First-principles data

Within GGA-PBE, hexagonal titanium monosulphide (#194) (-0.5% uniaxial strain along [0001]) is found to have a density of states within about 0.2 eV of the Fermi energy of 0.633 states/eV per atom, a Fermi velocity averaged over the Fermi surface of 2.706 10⁵ m/s, an E_strained − E_unstrained of 0.325 meV atom⁻¹ and a σ (uniaxial, tension positive) of -1.149 GPa. In the lab, Mg (hcp, P63/mmc) at ambient pressure shows a highest zone-centre phonon of 241 cm⁻¹ (290 K, Γ3+ mode, from force-constant fit to measured phonon data). hcp elemental magnesium (#194) (at 4 GPa) was studied in MEAM (force field) (remark: without LO-TO splitting), where its highest phonon wavenumber at q = 0 (without LO–TO splitting) equals 291 cm-1.